formula, space group, system, theory, remark, result
ScCr2Ga4, I4/mmm, -, PBEsol, -, density of states within about 0.2 eV of the Fermi level 0.615 states/eV per atom; spin polarisation near the Fermi level 0.65 %; shear modulus (Hill average) 83.85 GPa; Young's modulus (Hill average) 210.6 GPa; elastic constant C11 230.6 GPa; elastic constant C12 137.6 GPa
PtSi4P4, P1, "B substituting for Si (site 4 of 4), 1 in 16", r²SCAN, -, substitution energy 0.6 eV
intermetallic VAu6Cu, "Pmmm, orthorhombic", "Zn at the Cu position, 1-in-4 replacement", r²SCAN, -, substitution energy -0.4 eV
Nb4B2SnS, P-6m2, "(11-20) surface, 4.9 Å film", PET-MAD-S 1.6 (machine-learned potential), -, surface energy 2.5 J/m2
strontium copper germanide (SrCuGe), "P6_3/mmc, hexagonal", "neutral interstitial Sr, cell size N_atoms = 24", TASK, -, density of states within about 0.4 eV of the Fermi level 0.342 states/eV per atom
ScTi2Sb, Cmcm, -, PET-MAD-S 1.6 (machine-learned potential), -, formation energy -0.6 eV/atom
scandium iron arsenide (ScFe4As2), "P4_2/mnm, tetragonal", "(100) slab, 6.9 Å thin film", PBEsol, -, magnetic moment 0.8 μB/atom
BaPb3, R-3m, "(0001) surface, 22.9 Å film", r²SCAN, -, density of states within about 0.2 eV of the Fermi level 0.447 states/eV per atom
antifluorite Li2O, -, "Cd at the Li position, 1-in-32 replacement", HSE06, -, lattice constant a 4.657 Å; mean distance from the doped site to its 4 nearest neighbours 2.284 Å; change in volume per atom 6.030 %
Mg5La4Y, P4/mmm, "(110) surface, 11.0 Å film", PBEsol, -, work function 3.3 eV
β-W-type Nb3In, -, "vanadium at the In position, 1-in-8 replacement", HSE06, -, density of states within about 0.4 eV of the Fermi level 0.910 states/eV per atom
intermetallic CaMgLa2, "P4/mmm, tetragonal", -, PBEsol, -, density of states within about 0.2 eV of the Fermi level 1.036 states/eV per atom; mean Fermi velocity 2.680 10⁵ m/s; shear modulus (Hill average) 15.05 GPa; Young's modulus (Hill average) 38.17 GPa; elastic constant C11 42.37 GPa; elastic constant C12 23.51 GPa
intermetallic Sc3Ru2Co, -, "(110)-oriented film, film thickness ~9 Å, {110}-oriented with respect to the parent cubic axes, Rh in place of the outermost Co", BEEF-vdW, -, work function 4.2 eV
KCdSbCl6, "P312, trigonal", "neutral interstitial Sb, cell size N_atoms = 27", SOGGA11, -, net spin moment of the cell 1 μB; largest spin moment on one atom 0.242 μB
CaGeO3 wollastonite, P-1, "Te substituting for Ge (site 2 of 3), 1 in 6", BEEF-vdW, doubtful: it includes the strain energy of another functional's geometry, substitution energy 2.7 eV
GaAl4As2Sb3, "I-4m2, tetragonal", "(100) slab, 6.3 Å thin film", r²SCAN, -, ionization potential 5.1 eV